When LiFeAs in I-4m2 is calculated with DFT-r2SCAN, the maximum atomic magnetic moment μ_max is 3.13 μ_B, the magnetisation μ_0M is 0.00 T, the abs(P(E_F)) is 0.0 % and the energy gain of the FM state over the most stable alternative spin configuration is -190 meV per magnetic atom. When TiMn3Pt4 in Pm-3m is calculated with DFT-r2SCAN (remark: the magnetic order is undecided), the net spin moment is 0.41 μB/atom. We ran DFT-r2SCAN on Zr5GaSb3 in Cmcm and found that its net spin moment is 0.00 μB/atom. When Lu2ZrO5 in C2/m is calculated with DFT-r2SCAN, the ρ_calc is 8.33 g/cc, the decomposition energy (negative if stable) is 155 meV atom⁻¹ and the atomisation energy per atom is 7.24 eV atom⁻¹.